First-principles data

| formula | symmetry | case | method | remark | result |
|---|---|---|---|---|---|
| ludlockite PbFe4As10O22 | - | biaxial ε_∥ = -1%, (001) plane | r2SCAN+rVV10 | not the ground state | longest distance from Pb to its first shell of neighbours 2.919 Å |
| orthorhombic CsPbBr3 | - | +2% axial strain in the [001] direction | r2SCAN | - | longest distance from Pb to its first shell of neighbours 3.255 Å; mean transverse strain -0.539 % |
| Mg2Pb3S3Se2 | Imm2 | +1% biaxial strain in the (001) plane | HSE06 | - | longest distance from Pb to its first shell of neighbours 3.169 Å; strain normal to the (001) plane -0.680 % |
| SnGe5Pb2 | Pmm2 | -0.75% uniaxial strain along [001] | r2SCAN | - | longest distance from Pb to its first shell of neighbours 2.858 Å; mean transverse strain 0.245 % |
| O4 Pb3 | Pbam | at 9 gigapascals | HSE06 | - | longest distance from Pb to its first shell of neighbours 2.717 Å; change in volume -14.28 % |
| Pb2 S2 Se1 Zn1 | Cmc21 | biaxial ε_∥ = -1.5%, (001) plane | r2SCAN | - | longest distance from Pb to its first shell of neighbours 3.608 Å; strain normal to the (001) plane 1.296 % |
| Al1 Pb1 Zn1 Zr1 | Pmmm | - | r2SCAN | - | longest distance from Pb to its first shell of neighbours 3.068 Å |
| As3 Na2 Pb4 Rb2 Sb1 | Cm | biaxial ε_∥ = +2%, (001) plane | HSE06 | - | longest distance from Pb to its first shell of neighbours 2.984 Å; strain normal to the (001) plane -1.087 % |
| Pb1 S1 | Cmcm | at 6 gigapascals | r2SCAN+rVV10 | - | longest distance from Pb to its first shell of neighbours 2.899 Å; change in volume -10.22 % |
| Cs2 Pb1 S4 Zn2 | C2/m | biaxial ε_∥ = +1.6%, (001) plane | r2SCAN | - | longest distance from Pb to its first shell of neighbours 3.131 Å; strain normal to the (001) plane -1.100 % |
| Pb6 S2 Se1 Te3 | Pmmm | - | HSE06 | - | longest distance from Pb to its first shell of neighbours 3.216 Å |
| Nb5 Pb1 | Cmmm | biaxial ε_∥ = +1%, (010) plane | r2SCAN | - | longest distance from Pb to its first shell of neighbours 3.533 Å; strain normal to the (010) plane -1.005 % |
| PbZrO3 | P21/m | -1.2% uniaxial strain along [010] | HSE06 | - | longest distance from Pb to its first shell of neighbours 2.324 Å; mean transverse strain 0.256 % |
| Pb3 S2 Se2 Sn1 | Pmm2 | +1.5% axial strain in the [100] direction | HSE06 | - | longest distance from Pb to its first shell of neighbours 3.180 Å |
| Pb5 S1 Se2 Te2 | Imm2 | +1% axial strain in the [010] direction | HSE06 | - | longest distance from Pb to its first shell of neighbours 3.233 Å |
| Hg1 Pb5 Se6 | C2/m | biaxial ε_∥ = +0.75%, (001) plane | HSE06 | - | longest distance from Pb to its first shell of neighbours 3.230 Å; strain normal to the (001) plane -0.821 % |